First-principles data

formula	space group	case	theory	remark	result
TaNb3As4P4	Cm	-	LDA	doubtful: it includes the strain energy of another functional's geometry	energy of mixing from NbAsP and TaAsP in the Cm structure -4.055 meV/atom
Ni1 Pd1 Si2	#31	(010) face, 16.1 Å thin film	r²SCAN	-	surface energy 1.80 J/m²